According to r2SCAN, Ga₅InAu₂Sr₂ (C2) has a B0 of 67 GPa.

At the r2SCAN level, In₂B₂P₃As (P3m1) shows a heat of formation of 0.02 eV per atom.